Calculated properties

compound  symmetry  system  functional  remark  result
Sr2AlGeP  P2_1/m, monoclinic  -  PET-OMAD-S (machine-learned potential)  -  bulk elastic modulus 43 GPa
LaRu3B2  P6/mmm, hexagonal  -  GAM  -  E_f -0.4 eV atom⁻¹
Y5GaN6  P2/m, monoclinic  -  MACE-MPA-0 (machine-learned potential)  without LO-TO splitting  highest phonon wavenumber at q = 0 (without LO–TO splitting) 556 cm-1
YIn4N5  I-4m2, tetragonal  -  r2SCAN meta-GGA  -  a-axis lattice constant 3.588 Å; lattice parameter c 25.04 Å; ρ 6.370 g/cm3; mean NN distance 2.181 Å
HfRuCoAl  F-43m, cubic  -  MACE-MPA-0 (machine-learned potential)  -  Hill shear modulus 95.10 GPa; Hill-averaged Young's modulus 244.4 GPa; elastic stiffness c11 307.3 GPa; elastic stiffness c12 130.9 GPa; elastic stiffness c44 100.0 GPa; Poisson's ratio (Hill) 0.285
GeSn9  R3m, rhombohedral  +3% biaxial strain in the (0001) plane  GFN1-xTB (tight binding)  without LO-TO splitting  highest phonon wavenumber at q = 0 (without LO–TO splitting) 225 cm-1
HfTi2S5Se  P3m1, trigonal  -  DFT-LDA  -  E_f -1.5 eV atom⁻¹
La4Pd2Zn2BC  I4/mmm, tetragonal  -1.2% uniaxial strain along [100]  r²SCAN+SOC  -  cell volume per atom 23 Å^3/atom
A15 Mo3Sn  Pm-3n, cubic  -  CHGNet 0.3.0 (machine-learned potential)  without LO-TO splitting  highest phonon wavenumber at q = 0 (without LO–TO splitting) 168 cm-1
YAl3O6  R-3, rhombohedral  -  TASK  -  me* 1.77 m_e
Sr6AsP3  Cm, monoclinic  -  DFT (PBEsol)  -  cell volume per atom 30 Å^3/atom
NbCu3  I4/mmm  -  DFT (PBEsol)  -  E_f 0.1 eV atom⁻¹
KBrF6  R-3, rhombohedral  -  rMS-RPBEl  doubtful  E_f -1.3 eV atom⁻¹
CsCl-type RuAl  -  +3% shear strain between [001] and [110]  optB88-vdW  -  average DOS within approximately ±0.2 eV of the Fermi level 0.813 states/eV per atom; mean magnitude of the group velocity on the Fermi surface 5.441 10⁵ m/s; strain energy 4.399 meV/atom; shear component of the stress tensor 3.444 GPa
Cu2ZnAsS4  I-42m, tetragonal  -  DFT (PBEsol)  -  E_f -0.3 eV atom⁻¹
LaAgAs  P-6m2, hexagonal  -  DFT-LDA  -  E_f -0.8 eV atom⁻¹